DFT results

Formula  Symmetry  System  Theory  Remark  Calculated band gap [eV]
potassium scandium indium oxide K2ScInO4  P-6m2  2 + 2 superlattice  HSE06  -  4.02
SnGeO4  I-4m2  -  SCAN+rVV10  -  2.02
lanthanum yttrium iron carbide LaYFe2C4  P1  2 + 2 superlattice  HSE06  -  0.00
Ga4P2SbAs  Pm  2 + 2 superlattice  PBEsol  -  0.23
calcium vanadium oxide Ca2VO3  P-3m1  -  HSE12s  not the ground state  2.70
intermetallic Ti3Zn  Pm-3m  -  HSE06  -  0.00
intermetallic ScRuGa  Imma  -  HSE06  -  0.00
Y10BC  P2/m  1 + 1 superlattice  BLYP  -  0.00
Mg2Cd2Hg2S4TeSe  Cm  1 + 1 superlattice  HSE06  -  1.64
cesium manganese cadmium bromide Cs2MnCdBr6  P-3m1  1 + 1 superlattice  HSE06  -  3.96
MgCdZnHgSe4  Pm  2 + 2 superlattice  MN15  -  2.61
Au2In2Sb  P-3m1  -  AM05  -  0.00